Computed values

We ran r²SCANh on ReMg₁₆Sb₇N₂₄ (No. 6) (ISPIN = 1) and found that its calculated band gap is 0.9 eV. We ran r²SCAN on a (201̄) slab of lanthanum oxide (La₂O₃) (No. 12) (remark: on (20−1), next to La and O) and found that its barrier to splitting gaseous H2 in r2SCAN is 0.29 eV, its barrier to splitting adsorbed H2 in r2SCAN is 0.38 eV, its transition-state energy for splitting H2 in r2SCAN is 0.29 eV and its energy of H2's fragments side by side in r2SCAN is 0.24 eV. We ran r²SCAN on a (001) slab of W₂SrO₇ (No. 2) (on: cation) and found that its adsorption energy of H2O on a metal or metalloid ion is -0.52 eV and its adsorption energy of NH3 on a metal or metalloid ion is -0.89 eV. We ran r²SCAN+rVV10 on SnIn₆CdP₈ (No. 216) and found that its calculated band gap is 0.2 eV. We ran r²SCAN on GaPt₄Ir₂Th₂ (No. 2) and found that its net moment is 0.0 μB per atom. We ran optB86b-vdW on AuSeO₃ (No. 2) and found that its energy of formation is -0.5 eV per atom. When Pd₉TaTi₆ (No. 99) is calculated with r²SCAN, the bulk modulus is 178 GPa. When In3Se2S (Pnnm) is calculated with r²SCAN+rVV10, the shear modulus is 21 GPa and the Young's modulus is 51 GPa. We ran r²SCAN on a (101) slab of OsRu₂Zr₃B₃ (No. 10) and found that its surface energy is 3.0 J/m². When AlBe₂CuTe₃Se (No. 1) is calculated with HSE, the net moment is 0.0 μB per atom. When N on O's site in TeSeO4 (Ima2) is calculated with the study of a defect (r²SCAN, along one configuration coordinate), the defect's Huang-Rhys factor is 20.5 and the room-temperature width of the acceptor's emission band is 0.62 eV. We ran r²SCAN+U on TaCu₇LaBa₁₆Te₇O₄₈ (No. 10) and found that its energy of formation is -2.3 eV per atom.